{"compound": "Cr5NbC6", "space_group": "Pmmm", "method": "PET-OMat-S (machine-learned potential)", "B0 [GPa]": 235}
{"compound": "monoclinic Cd4S2SeTe", "space_group": "Pm", "method": "Stillinger-Weber (force field)", "B0 [GPa]": 54}
{"compound": "monoclinic LaO3Sc", "space_group": "C2/m", "method": "LDA", "B0 [GPa]": 148}
{"compound": "zinc-blende InP", "space_group": "F-43m", "method": "r2SCAN", "B0 [GPa]": 69, "experimental value": "bulk modulus = 71.1 GPa (zincblende, ultrasonic)"}
{"compound": "MgSiO3", "space_group": "Imm2", "method": "SevenNet-l3i5 (machine-learned potential)", "B0 [GPa]": 156, "experimental value": "MgSiO3 (akimotoite): bulk modulus = 212 GPa (adiabatic)"}
{"compound": "tetragonal Al4CuPt", "space_group": "P4/mmm", "method": "PBEsol", "B0 [GPa]": 118}
{"compound": "trigonal Si2Sr", "space_group": "P-3m1", "method": "PET-OMAD-S (machine-learned potential)", "B0 [GPa]": 55, "experimental value": "Si2Sr (Si2Sr type, P4332): bulk modulus = 50.3 GPa"}
{"compound": "orthorhombic O4TiW", "space_group": "Cmmm", "method": "PET-MAD-S 1.6 (machine-learned potential)", "B0 [GPa]": 241}
{"compound": "monoclinic AlAsGa4P3Sb", "space_group": "Cm", "method": "SevenNet-l3i5 (machine-learned potential)", "B0 [GPa]": 65}
{"compound": "orthorhombic CdHg2S4Zn", "space_group": "Amm2", "method": "PBEsol", "B0 [GPa]": 64}
{"compound": "TiInO3", "space_group": "R3c", "method": "SevenNet-0 (machine-learned potential)", "B0 [GPa]": 126}
{"compound": "monoclinic AlAs8Ga4In3", "space_group": "Pm", "method": "PET-OMAD-S (machine-learned potential)", "B0 [GPa]": 59}
{"compound": "cubic Cd3F8Sr", "space_group": "Pm-3m", "method": "PET-MAD-S 1.6 (machine-learned potential)", "B0 [GPa]": 101}
{"compound": "orthorhombic AsGa3PSb", "space_group": "Imm2", "method": "LDA", "B0 [GPa]": 71}
{"compound": "trigonal LaY", "space_group": "P3m1", "method": "SevenNet-0 (machine-learned potential)", "B0 [GPa]": 30}
{"compound": "trigonal CN2Zr3", "space_group": "P-3m1", "method": "PBEsol", "B0 [GPa]": 259}